1. Bi$_{4}$Pd$_{2}$Ba$_{3}$ in C2/m: r²SCAN+rVV10 average QTAIM charge of Ba 1.21 e, average QTAIM charge of Pd -0.57 e, average QTAIM charge of Bi -0.63 e
2. RbCdGaF6 in Imma: r²SCAN + spin-orbit coupling spin splitting of the valence band 0.00 meV, valence-band spin-splitting strength α$_{v}$ 0.00 eV Å, conduction band spin-splitting energy 0.00 meV, coefficient α of the linear-in-k spin splitting in the conduction band 0.00 eV Å